Simulation summary

Within LDA on r²SCAN+rVV10 geometries, a freestanding rutile-type SnO2 (P42/mnm) nanosheet with (110) faces and a thickness of 4 cation layers (2×1 cell, 1 × (O → 2 F) on each face, 43 Å² cell) (remark: not checked against measurements) is found to have a surface energy σ (mean of both faces, relative to the crystal and free HF and H2O at 0 K) of 0.57 J/m², a ΔE_f with respect to the bulk rutile (P42/mnm) phase and free HF and H2O at 0 K of 192.7 meV per cation, an energy of the exchange reaction between the bare film and HF, evolving H2O, per O replaced by 2 F (negative if exothermic) of -2.070 eV and an absolute value of the vacuum-level discontinuity across the film of 0.00 eV.